1. Si(110), with one F on each top Si atom, etch step (*Si)SiF3 → *SiF + SiF2(g) (SiF2 leaving; once the site has reacted with 2 F2), 1.25 nm² cell: HSE06-D3(BJ)//r2SCAN+rVV10 (remark: its k-points omit Γ, so the gap may be too wide; may include the relief of strain in an etched pit) calculated post-step slab gap (thin slab, incl. surface states, free of gaseous products) 2.45 eV, highest occupied energy level of the slab relative to vacuum after the reaction step and removal of any gaseous product -7.43 eV, vacuum-aligned lowest unoccupied level of the product slab, free of gaseous products -4.97 eV
2. bare β-Si3N4(0001), reaction SiH3(NiPr2) → SiH3* + NiPr2* (dissociative adsorption), 1.50 nm² supercell: HSE06-D3(BJ)//r2SCAN+rVV10 calculated E_gap (thin slab, incl. surface states, before reaction) 3.77 eV, highest occupied orbital energy E_HOMO of the unreacted slab (vacuum level at zero) -6.76 eV, E_LUMO of the slab vs. vacuum (before the step) -2.99 eV
3. α-cristobalite SiO2(101) at a hydroxyl coverage of 4.9 nm⁻² (one OH per silanol Si), reaction O-SiH(NMe2)2* + OH → O-Si(NMe2)2* + H2O (hydrogen abstraction by a radical; following O-H* + SiH(NMe2)3 → O-SiH(NMe2)2* + HNMe2; the grafted Si is bonded to one O of the surface), 1.63 nm² supercell: HSE06-D3(BJ)//r2SCAN+rVV10 calculated E_gap (thin slab, incl. surface states, before reaction) 5.27 eV, highest occupied orbital energy E_HOMO of the unreacted slab (vacuum level at zero) -6.13 eV, E_LUMO of the slab vs. vacuum (before the step) -0.86 eV, calculated E_LUMO − E_HOMO of the thin slab after the step (surface states counted, any volatile product removed) 2.80 eV, highest occupied level of the slab relative to the vacuum level after the reaction and removal of any gaseous product -4.89 eV, lowest unoccupied energy level of the product slab with respect to vacuum, without any gaseous by-product -2.09 eV